Calculated properties

CH3CH adsorbed on Mo(110) by rev-vdW-DF2 -> nearest-neighbour C_ads–Mo_surf distance 2.15 Å, nearest-neighbour H_ads–Mo_surf distance 2.01 Å, longest C-H bond length in the adsorbate 1.18 Å, intra-adsorbate C–C bond length 1.51 Å